{"formula": "CdSn5O6", "sg": "P4mm", "xc": "rev-vdW-DF2", "theoretical energy band gap [eV]": 0.22}
{"formula": "Y3CuAg2Mg3", "sg": "Amm2", "xc": "DFT-r2SCAN", "mass per unit volume [g cm⁻³]": 5.021, "average nearest-neighbor distance ⟨dNN⟩ [Å]": 2.856, "lattice parameter along the a axis [Å]": 4.779, "b lattice parameter [Å]": 12.69, "lattice parameter c [Å]": 6.753, "mean distance d_avg of the 8 nearest atoms from the Cu site [Å]": 2.843}
{"formula": "Ta3Al3C5", "sg": "P63/mmc", "case": "P = 15 GPa", "xc": "MACE-MPA-0 (machine-learned potential)", "average volume per atom [A^3/atom]": 10.7}
{"formula": "ZrTi2O6", "sg": "C222", "xc": "DFT-PBE", "average volume per atom [A^3/atom]": 21.9}
{"formula": "Zr3Si3N8", "sg": "R-3m", "xc": "LDA (VWN)", "theoretical minimum direct band gap [eV]": 1.443}
{"formula": "TaSnS2Se2", "sg": "P3m1", "case": "-0.8% biaxial strain in the (0001) plane", "xc": "PBE+D3(BJ)", "electronic density of states near the Fermi level (within about 0.2 eV) [states/eV per atom]": 0.324, "half-trace of the in-plane stress tensor (compression negative) [GPa]": -1.276}
{"formula": "ScZnAlO4", "sg": "R3m", "case": "(0001) in-plane biaxial strain of -1%", "xc": "vdW-DF-cx", "electron effective mass [m0]": 0.41}
{"formula": "ScSbSTe2", "sg": "R3m", "xc": "WC", "electron effective mass [m0]": 0.88}
{"formula": "MnPtIn", "sg": "P63/mmc", "xc": "DFT (LDA)", "electronic density of states near the Fermi level (within about 0.2 eV) [states/eV per atom]": 0.654, "spin polarization P close to the Fermi level [%]": -37.65, "highest spin moment of any atom [Bohr magnetons]": 3.675}
{"formula": "gamma-Ge3N4", "sg": "Fd-3m", "xc": "r2SCAN+D3(BJ)", "remark": "doubtful: it includes the strain energy of another functional's geometry", "E_f [eV per atom]": -0.16, "measured": "Ge3N4 (phase not stated): formation enthalpy -15.1 kcal/mol (298 K)"}
{"formula": "TaPtTe4", "sg": "P2/m", "xc": "PBE+D3(BJ)", "average volume per atom [A^3/atom]": 26.0}
{"formula": "CdSnO3", "sg": "C2/m", "case": "(100) in-plane biaxial strain of -1.6%", "xc": "MACE-MPA-0 (machine-learned potential)", "average volume per atom [A^3/atom]": 13.8}
{"formula": "GeSi4", "sg": "C2", "xc": "GFN1-xTB (tight binding)", "average volume per atom [A^3/atom]": 22.4}
{"formula": "WNb3S7Se", "sg": "P3m1", "case": "P = 6 GPa", "xc": "GFN1-xTB (tight binding)", "electronic density of states near the Fermi level (within about 0.4 eV) [states/eV per atom]": 0.767}
{"formula": "FeCo3Ni3Ge", "sg": "P4mm", "xc": "PBE+rVV10L", "net spin moment [Bohr magnetons per atom]": 0.95}
{"formula": "W5Mo2", "sg": "Fmmm", "xc": "DFT-r2SCAN", "lattice parameter along the a axis [Å]": 3.161, "b lattice parameter [Å]": 4.479, "lattice parameter c [Å]": 31.32, "mass per unit volume [g cm⁻³]": 16.65, "average nearest-neighbor distance ⟨dNN⟩ [Å]": 2.736, "minimum distance from W to its nearest neighbors [Å]": 2.734}